Task: estimate the DFT-PBEsol result for a germanium atom occupying a tin lattice site in intermetallic Rh2In2Sn (P4/mbm) (substitution level 1/6).
Answer: density of electronic states g(E) within roughly 0.4 eV on either side of the Fermi level 0.449 states/eV per atom

Q: What does vdW-DF-C09 give for a gallium atom occupying a cobalt lattice site (next to 9 Co and 3 Pd) in intermetallic MnFe2Co4Pd2 (P3m1) (25% Ga doping)?
A: The density of electronic states g(E) within roughly 0.4 eV on either side of the Fermi level is 1.125 states/eV per atom, the spin polarization near the Fermi level is -27.74 %, the total spin magnetic moment of the cell is 11.98 Bohr magnetons and the max. atomic spin moment ms is 2.790 Bohr magnetons.

Q: What does DFT (LDA) give for an arsenic atom occupying a silicon lattice site in Co3Si (cobalt silicide) (P63/mmc) (substitution level 1/6)?
A: The density of electronic states g(E) within roughly 0.4 eV on either side of the Fermi level is 1.378 states/eV per atom.

Q: What does DFT (r2SCAN) give for neutral platinum on the aluminum site in intermetallic Sr3Pt4Al4 (I-42m) (calculated in a cell of 33 atoms)?
A: The density of electronic states g(E) within roughly 0.4 eV on either side of the Fermi level is 0.405 states/eV per atom.

Task: estimate the DFT (r2SCAN) result for neutral silicon on the copper site in Ba3Cu2Si4 (barium copper silicide) (C2/m) (calculated in a cell of 27 atoms).
Answer: density of electronic states g(E) within roughly 0.4 eV on either side of the Fermi level 0.454 states/eV per atom

Task: estimate the LAK result for TiCoSi (titanium cobalt silicide) (P-62m).
Answer: density of electronic states g(E) within roughly 0.4 eV on either side of the Fermi level 0.593 states/eV per atom

Task: estimate the DFT-PBEsol result for Ce2CoNiN (cerium cobalt nickel nitride) (P4/mmm).
Answer: density of electronic states g(E) within roughly 0.4 eV on either side of the Fermi level 2.704 states/eV per atom, spin polarization near the Fermi level 11.49 % and max. atomic spin moment ms 0.582 Bohr magnetons

Q: What does BEEF-vdW give for intermetallic PtNiAl3 (P3m1)?
A: The density of electronic states g(E) within roughly 0.4 eV on either side of the Fermi level is 0.241 states/eV per atom.

Q: What does DFT (r2SCAN) give for a bismuth atom occupying an antimony lattice site in enargite-type Cu3SbS4 (substitution level 1/4)?
A: The density of electronic states g(E) within roughly 0.4 eV on either side of the Fermi level is 0.391 states/eV per atom.

Q: What does hybrid DFT (HSE06) give for a neutral vacant tin site (next to 4 Au and 2 Cu) in intermetallic Au4CuInSn6 (P1) (calculated in a cell of 24 atoms)?
A: The density of electronic states g(E) within roughly 0.4 eV on either side of the Fermi level is 0.356 states/eV per atom.

Task: estimate the DFT-PBEsol result for neutral platinum on the indium site in intermetallic Pt9In2Bi (P4/mmm) (calculated in a cell of 24 atoms).
Answer: density of electronic states g(E) within roughly 0.4 eV on either side of the Fermi level 0.818 states/eV per atom

Q: What does r2SCAN+rVV10 give for a neutral Co-on-Fe antisite in FeCo2Pt (P4/mmm) (32-atom cell)?
A: The density of electronic states g(E) within roughly 0.4 eV on either side of the Fermi level is 0.709 states/eV per atom, the spin polarization near the Fermi level is -66.20 %, the total spin magnetic moment of the cell is 56.59 Bohr magnetons and the max. atomic spin moment ms is 3.172 Bohr magnetons.

Q: What does DFT-PBEsol give for a copper atom occupying a palladium lattice site in PdTeI (P42/mmc) (substitution level 1/8)?
A: The density of electronic states g(E) within roughly 0.4 eV on either side of the Fermi level is 0.489 states/eV per atom.

Q: What does DFT-PBEsol give for neutral niobium on the silver site in intermetallic Nb2Co3Ag (Ama2) (calculated in a cell of 36 atoms)?
A: The density of electronic states g(E) within roughly 0.4 eV on either side of the Fermi level is 1.262 states/eV per atom, the spin polarization near the Fermi level is -1.23 %, the total spin magnetic moment of the cell is 0.862 Bohr magnetons and the max. atomic spin moment ms is 0.611 Bohr magnetons.

Task: estimate the SG4 result for Ca8As5Se (I-4).
Answer: density of electronic states g(E) within roughly 0.4 eV on either side of the Fermi level 0.481 states/eV per atom

Task: estimate the hybrid DFT (HSE06) result for a neutral vacant bismuth site (site 3 of 3) in Ge4Bi3InTe10 (Pm) (calculated in a cell of 36 atoms).
Answer: density of electronic states g(E) within roughly 0.4 eV on either side of the Fermi level 0.268 states/eV per atom

Q: What does r2SCAN+SOC give for Mg4La2IrCu (Amm2)?
A: The density of electronic states g(E) within roughly 0.4 eV on either side of the Fermi level is 0.563 states/eV per atom.

Task: estimate the optB86b-vdW result for a nickel atom occupying a palladium lattice site (site 1 of 3) in Pd3CuSe6 (palladium copper selenide) (R3) (substitution level 1/12).
Answer: density of electronic states g(E) within roughly 0.4 eV on either side of the Fermi level 0.462 states/eV per atom

Task: estimate the optB88-vdW result for a calcium atom occupying a magnesium lattice site in MgRhSb (magnesium rhodium antimonide) (F-43m) (substitution level 1/8).
Answer: density of electronic states g(E) within roughly 0.4 eV on either side of the Fermi level 0.638 states/eV per atom

Task: estimate the hybrid DFT (HSE06) result for a ruthenium atom occupying a cobalt lattice site in CoPdGe4 (cobalt palladium germanide) (R-3m) (substitution level 1/4).
Answer: density of electronic states g(E) within roughly 0.4 eV on either side of the Fermi level 0.254 states/eV per atom

Task: estimate the DFT-PBEsol result for Co7PdSi2Ge2 (Pm).
Answer: density of electronic states g(E) within roughly 0.4 eV on either side of the Fermi level 0.956 states/eV per atom, spin polarization near the Fermi level -16.61 % and max. atomic spin moment ms 0.580 Bohr magnetons

Task: estimate the DFT-PBEsol result for a neutral vacant aluminum site in intermetallic RhPtAl2 (Cmmm) (calculated in a cell of 32 atoms).
Answer: density of electronic states g(E) within roughly 0.4 eV on either side of the Fermi level 0.289 states/eV per atom

Q: What does DFT (r2SCAN) give for intermetallic MgZrGa6 (P4/mmm)?
A: The density of electronic states g(E) within roughly 0.4 eV on either side of the Fermi level is 0.335 states/eV per atom.

Q: What does DFT-PBEsol give for neutral gold on the titanium site in intermetallic TiAu4Zn3 (P4/mmm) (calculated in a cell of 32 atoms)?
A: The density of electronic states g(E) within roughly 0.4 eV on either side of the Fermi level is 0.466 states/eV per atom.